DFT results

## Tb3InN (space group Pm-3m), (110) surface, ending in half a plane of Tb over TbInN
DFT-r2SCAN results
surface energy: 1.46 J/m2

## 4H-tin disulfide, Va_Sn
r2SCAN+rVV10 with HSE06 band edges results
unpaired electrons (charge +4): 0.00
unpaired electrons (charge +2): 0.00
unpaired electrons (charge +1): 1
unpaired electrons (charge 0): 0.00
unpaired electrons (charge -2): 0.00

## RbAg3S2 (space group C2/m, no. 12), vanadium incorporated on the Ag sublattice, site multiplicity 4, Wyckoff letter i, coordinates 0.4, 0, 0.35
r2SCAN with HSE06 band edges results
remark: further charges may be stable
unpaired electrons (charge +3): 1
unpaired electrons (charge +2): 2

## orthorhombic perovskite bismuth indate (space group Pna21, no. 33), (110) slab, terminated by half a layer of Bi over half a layer of O, half a layer of Bi and 2 O
DFT-r2SCAN results
surface energy: 0.87 J/m2

## Ca4SiN4 (space group P21/c), O on N's site, site 4e at 0.09 0.75 0.51, in the growth that favours it most
r2SCAN with HSE06 band edges results
remark: further charges may be stable
formation energy with Fermi level in mid gap: 0.03 eV

## PaTiCl6 (space group C2/m, no. 12)
r2SCAN+U+rVV10 results
magnetic moment: 0.38 μB/atom

## Sr2LaGaO5 (space group Fmmm, no. 69), Ga_La
r2SCAN with HSE06 band edges results
transition level above valence band (+1/0): 0.82 eV
transition level below conduction band (+1/0): 4.17 eV
transition level above valence band (0/-2): 2.91 eV
transition level below conduction band (0/-2): 2.08 eV

## BaSc2Si3O10 (space group P21/m, no. 11), Sc_Ba
r2SCAN with HSE06 band edges results
transition level above valence band (+1/0): 4.60 eV
transition level below conduction band (+1/0): 2.24 eV
transition level above valence band (0/-2): 5.81 eV
transition level below conduction band (0/-2): 1.03 eV
transition level above valence band (-2/-3): 6.41 eV
transition level below conduction band (-2/-3): 0.43 eV

## Zr2Co3Sn2 (space group R3m), (01-12) surface, ending in 2 Zr over 2 Co
DFT-r2SCAN results
work function: 3.01 eV

## Cs2WO4 (space group Pnma), (100) surface, ending in Cs over 3 O, W and CsO
DFT-r2SCAN results
filled surface states above valence top: 0.62 eV
tensile surface stress averaged over directions: 0.1 N/m

## Ti5Si2P2 (space group Cmce), (100) surface, ending in P over 2 Ti
DFT-r2SCAN results
work function: 4.63 eV

## SrGa2Ge2O8 (space group P21/c), Ga on Ge's site, site 4e at 0.06 0.08 0.74
DFT-HSE06 results
transition level above valence band (+1/0): 0.89 eV
transition level below conduction band (+1/0): 4.26 eV
transition level above valence band (0/-1): 1.37 eV
transition level below conduction band (0/-1): 3.77 eV

## Mn0.75Sc0.25CoSi (space group Pnma, no. 62), chemically disordered alloy
DFT-r2SCAN results
mixing energy: 31.3 meV/atom
interaction parameter: 0.500 eV per shared site
density: 6.09 g/cm³
volume above Vegard's law: 0.6 %

## antiperovskite Co3CuN, (111) slab, terminated by Co3Cu over N
DFT-r2SCAN results
work function: 4.88 eV

## InSb2S4F (space group C2/m, no. 12), (10-1) slab, terminated by S over SbF
r2SCAN+rVV10 results
tensile surface stress averaged over directions: 0.4 N/m

## Sc4In2O9 (space group P-3c1, no. 165), Cr_Sc, 4d site at (1/3, 2/3, 0.31)
r2SCAN with HSE06 band edges results
unpaired electrons (charge +3): 0.00
unpaired electrons (charge +2): 1
unpaired electrons (charge +1): 2
unpaired electrons (charge 0): 3
unpaired electrons (charge -1): 4